Formula, Space group, Method, Result
Cu3Sb, Fm-3m, r²SCAN, interband imaginary permittivity ε″ at 3 eV 14; interband imaginary permittivity ε″ at 5 eV 6.5
ScCu₅Sn₂, P4/mmm, r²SCAN, interband imaginary permittivity ε″ at 3 eV 13; interband imaginary permittivity ε″ at 5 eV 7.3
Nb₃As, P4₂/n, r²SCAN, interband imaginary permittivity ε″ at 3 eV 18; interband imaginary permittivity ε″ at 5 eV 12
Zr3Sn, Pmmn, r²SCAN, interband imaginary permittivity ε″ at 3 eV 15; interband imaginary permittivity ε″ at 5 eV 9.2
TaWMo2, Immm, r²SCAN, interband imaginary permittivity ε″ at 0.5 eV 50; interband imaginary permittivity ε″ at 0.75 eV 31; interband imaginary permittivity ε″ at 1 eV 36; interband imaginary permittivity ε″ at 1.25 eV 35; interband imaginary permittivity ε″ at 1.5 eV 32; interband imaginary permittivity ε″ at 2 eV 26
NiRh₄Cu, P4/mmm, r²SCAN, interband imaginary permittivity ε″ at 0.5 eV 182; interband imaginary permittivity ε″ at 0.75 eV 106; interband imaginary permittivity ε″ at 1 eV 76; interband imaginary permittivity ε″ at 1.25 eV 53; interband imaginary permittivity ε″ at 1.5 eV 40; interband imaginary permittivity ε″ at 2 eV 27
TaV₅, P6₃/mmc, r²SCAN, interband imaginary permittivity ε″ at 0.5 eV 80; interband imaginary permittivity ε″ at 0.75 eV 54; interband imaginary permittivity ε″ at 1 eV 45; interband imaginary permittivity ε″ at 1.25 eV 41; interband imaginary permittivity ε″ at 1.5 eV 43; interband imaginary permittivity ε″ at 2 eV 42
PaMnFeP₂, I4̄m2, r²SCAN, interband imaginary permittivity ε″ at 0.5 eV 11; interband imaginary permittivity ε″ at 0.75 eV 4.8; interband imaginary permittivity ε″ at 1 eV 17; interband imaginary permittivity ε″ at 1.25 eV 25; interband imaginary permittivity ε″ at 1.5 eV 28; interband imaginary permittivity ε″ at 2 eV 26